α-quartz SiO2(0001) with 9.7 F per nm², etch step (*O)SiF3 + ClF3(g) → *OClF2 + SiF4(g) (ClF3 breaking the last Si-O back bond; once the site has reacted with 1 HF), 1.44 nm² cell; r²SCAN+rVV10 (remark: the saddle covers only a later part of the step; charges from the smooth valence density); Bader charge of the reacting O atom at the transition state: -1.31 e; Bader charge of the reacting Si atom at the transition state: 3.29 e; Bader charge of the reacting Cl atom at the transition state: 1.27 e; Bader charge of the reacting F atom at the transition state: -0.78 e
clean (001) surface of anatase TiO2, etch step *TiBr2 + HBr(g) → *TiBr2-Br + H (on 1 O), where Br is shared with Ti (HBr splitting its H-Br bond; once the site has reacted with 2 HBr), surface area of 1.28 nm² per cell; r²SCAN+rVV10 (remark: the reference surface relaxed to a lower form; the surface is metastable, as it has a lower form); Bader charge of the reacting O atom at the transition state: -1.23 e; Bader charge of the reacting Ti atom at the transition state: 2.19 e; Bader charge of the reacting Br atom at the transition state: -0.45 e; Bader charge of the reacting H atom at the transition state: 0.39 e